First-principles data

Q: What does r2SCAN on HSE06 geometries give for Se on O's site in α-Al2O3 (space group R-3c) (charge +1, spin 1/2, about C2 symmetry, nucleus: Se with 4 Al at 2.18 to 2.33 Å, part of the defect and with the most spin) (remark: this charge is never the stable one; the isotropic part lacks core polarization; in a test radical the isotropic part was over 25% off the all-electron value)?
A: The selenium-77 isotropic hfcc is 75.5 MHz and the anisotropic ⁷⁷Se hyperfine coupling constant b (A∥ = a + 2b) is 370 MHz.